{"compound": "InGaZnO₄", "space_group": "P2/m", "system": "Ga_Zn–Zn_Ga center, Ga and Zn ordered in rows, charge +1, spin 1/2, about C1 symmetry, nucleus: In with 6 O at 2.15 to 2.21 Å, 4.68 Å from the atom with the most spin", "method": "PBEsol on HSE06 geometries", "¹¹⁵In nuclear quadrupole coupling constant [MHz]": 138, "∫(ρ↑ − ρ↓) dV over the atom's Voronoi cell [electrons]": 0.000}
{"compound": "bixbyite In2O3", "space_group": "Ia-3", "system": "N on O's site next to N on O's site, charge +3, spin 1/2, about C1 symmetry, nucleus: In with 4 O at 2.06 to 2.12 Å and 2 N at 2.34 to 2.40 Å, 2.4 Å from the atom with the most spin", "method": "PBEsol on HSE06 geometries", "¹¹⁵In nuclear quadrupole coupling constant [MHz]": 484, "∫(ρ↑ − ρ↓) dV over the atom's Voronoi cell [electrons]": 0.012}